First-principles data

At the r2SCAN+U with 0 eV on V level, Mg<sub>2</sub>VO<sub>3</sub> (10-12) in P-3m1 (on: anion, u: V 0) shows an E<sub>ads</sub>(H) on an anion of 1.74 eV.
At the r2SCAN+U level, the (001) surface of NaPr2MnTi2O9 in P1 shows an E<sub>ads</sub>(H) on an anion of -1.13 eV.
At the r2SCAN+U level, Mg<sub>2</sub>CoTa<sub>2</sub>O<sub>8</sub> (010) in C2/c (on: anion) shows an E<sub>ads</sub>(H) on an anion of 0.87 eV.
At the r2SCAN+U level, ScV<sub>2</sub>O<sub>6</sub> (010) in Cm shows an E<sub>ads</sub>(H) on an anion of -0.86 eV.
According to r2SCAN, Nd<sub>3</sub>BiO<sub>6</sub> (111) in Ia-3 (on: anion) has an E<sub>ads</sub>(H) on an anion of 0.05 eV.
At the r2SCAN+U with 1 eV on Mn level, the (001) surface of K3MnV2O8 in C2/m (on: anion, u: Mn 1) shows an E<sub>ads</sub>(H) on an anion of -0.77 eV.
At the r2SCAN+U level, the (100) surface of Gd2MoO6 in C2/c (on: anion) shows an E<sub>ads</sub>(H) on an anion of -0.41 eV.
According to r2SCAN+U, Fe<sub>4</sub>Ti<sub>2</sub>O<sub>9</sub> (1-10) in P-1 (on: anion) has an E<sub>ads</sub>(H) on an anion of -0.41 eV.
According to r2SCAN+U, Ba<sub>2</sub>YCoO<sub>5</sub> (10-2) in P2<sub>1</sub>/c has an E<sub>ads</sub>(H) on an anion of -1.68 eV.
According to r2SCAN, CaLaMgTaO<sub>6</sub> (10-1) in Pc (on: anion) has an E<sub>ads</sub>(H) on an anion of 0.18 eV.
According to r2SCAN+U, the (010) surface of Gd2Mo3O12 in C2/c has an E<sub>ads</sub>(H) on an anion of -0.37 eV.
At the r2SCAN+U level, the (111) surface of Ba2NiWO6 in Fm-3m shows an E<sub>ads</sub>(H) on an anion of -0.42 eV.
At the r2SCAN+U level, Li<sub>2</sub>V<sub>3</sub>Si<sub>3</sub>O<sub>10</sub> (10-1) in C2/c shows an E<sub>ads</sub>(H) on an anion of 1.13 eV.
At the r2SCAN+U level, perovskite SmVO<sub>3</sub> (100) shows an E<sub>ads</sub>(H) on an anion of 0.02 eV.
According to r2SCAN+U, delafossite CuFeO<sub>2</sub> (01-12) has an E<sub>ads</sub>(H) on an anion of -0.47 eV.
At the r2SCAN+U level, YVO<sub>3</sub> (121) in Pnma shows an E<sub>ads</sub>(H) on an anion of -0.21 eV.
At the r2SCAN level, MgZrMo<sub>3</sub>O<sub>12</sub> (110) in Pna2<sub>1</sub> shows an E<sub>ads</sub>(H) on an anion of 0.00 eV.
According to r2SCAN, BiScO<sub>4</sub> (001) in P2/c (on: anion) has an E<sub>ads</sub>(H) on an anion of -1.33 eV.
According to r2SCAN+U with 3 eV on V, the (101) surface of AgMnVO4 in Pnma (on: anion, u: V 3) has an E<sub>ads</sub>(H) on an anion of -0.53 eV.
At the r2SCAN level, Ca<sub>2</sub>SnO<sub>4</sub> (111) in Pbam shows an E<sub>ads</sub>(H) on an anion of -0.11 eV.
At the r2SCAN+U level, ScMoO<sub>3</sub> (01-12) in R-3 (on: anion) shows an E<sub>ads</sub>(H) on an anion of 0.05 eV.
At the r2SCAN+U level, NiAsO<sub>3</sub> (0001) in P-31m (on: anion) shows an E<sub>ads</sub>(H) on an anion of -1.57 eV.
According to r2SCAN, β-HfMo<sub>2</sub>O<sub>8</sub> (110) in C2/c has an E<sub>ads</sub>(H) on an anion of -0.22 eV.
At the r2SCAN level, Cd<sub>2</sub>Mn<sub>3</sub>O<sub>8</sub> (31-1) in C2/m (on: anion) shows an E<sub>ads</sub>(H) on an anion of -1.17 eV.
At the r2SCAN level, the (001) surface of Ba2WO5 in Pnma shows an E<sub>ads</sub>(H) on an anion of 0.68 eV.
At the r2SCAN+U level, Fe<sub>7</sub>Ti<sub>5</sub>O<sub>18</sub> (001) in P1 (on: anion) shows an E<sub>ads</sub>(H) on an anion of -1.00 eV.
According to r2SCAN+U, Ga<sub>4</sub>V<sub>2</sub>O<sub>9</sub> (100) in C2/m (on: anion) has an E<sub>ads</sub>(H) on an anion of 0.47 eV.
According to r2SCAN, CuMo<sub>2</sub>O<sub>7</sub> (111) in P2/c has an E<sub>ads</sub>(H) on an anion of -1.33 eV.
At the r2SCAN level, TaVO<sub>5</sub> (010) in Pnma (on: anion) shows an E<sub>ads</sub>(H) on an anion of -1.08 eV.
According to r2SCAN+U with 3 eV on V, α-V<sub>2</sub>O<sub>5</sub> (001) (on: anion, u: V 3) has an E<sub>ads</sub>(H) on an anion of -1.05 eV.
According to r2SCAN+U, the (001) surface of Ba2V2O7 in P-1 has an E<sub>ads</sub>(H) on an anion of 0.05 eV.
According to r2SCAN+U, Ti<sub>8</sub>O<sub>13</sub> (11-23) in R-3 has an E<sub>ads</sub>(H) on an anion of 0.07 eV.